{"compound": "bare TiN(100)", "system": "reaction Mo(CO)6 → Mo(CO)5* + CO* at a full inhibitor layer of 1,3-dimethylimidazol-2-ylidene (bound by IMe → C5H7N2* + ½ H2; 3.4 per nm²), 1.78 nm² cell", "method": "rev-vdW-DF2//r²SCAN+rVV10", "remark": "not checked against measurements; a product has no bond to the surface, and might desorb; its electronic state is in doubt", "reaction energy to the adsorbed products, relative to the separated reactants [eV]": -0.54}
{"compound": "bare W(110)", "system": "tetrakis(dimethylamido)hafnium adsorbed on a full inhibitor layer of (dimethylamino)dimethyl(octyl)silane (bound by SiMe2(nOct)(NMe2) → SiC11H26N* + CH3*; 1.3 per nm²), 1.48 nm² cell", "method": "transition-state theory on rev-vdW-DF2//r²SCAN+rVV10", "remark": "not checked against measurements; its electronic state is in doubt; with estimated vibrations", "150 °C rate constant for desorption as the intact molecule, as log10(k/s⁻¹)": 12.2}
{"compound": "amorphous SiO2 with 4.1 OH/nm²", "system": "bis(ethylcyclopentadienyl)ruthenium adsorbed on a full inhibitor layer of phenylphosphonic acid (bound by PhPO3H2 + OH* → PC6H6O3* + H2O; 3.4 per nm²), in-plane cell area 1.45 nm²", "method": "optB88-vdW//r²SCAN+rVV10", "remark": "not checked against measurements; one patch of a glass that a learned potential made; the slab has a lower form", "molecular E_ads, negative for exothermic adsorption [eV]": -0.88}
{"compound": "amorphous HfO2 with 6.7 OH/nm²", "system": "reaction C4H7O2* + H2O → nPrCOOH + OH* at a full inhibitor layer of butanoic acid (bound by nPrCOOH + OH* → C4H7O2* + H2O; 5.0 per nm²), 1.19 nm² supercell, gas pressure 10 Pa", "method": "transition-state theory on HSE06-D3(BJ)//r²SCAN+rVV10", "remark": "r2SCAN+rVV10 missed its lab check on layers' densities and losses; one patch of a glass that a learned potential made; the products lie above the transition state; the saddle covers only an earlier part of the step; the saddle may be that of another motion; the top comes before the co-reactant splits; with estimated vibrations", "log10 of the reactive sticking coefficient at 250 °C": -9.9}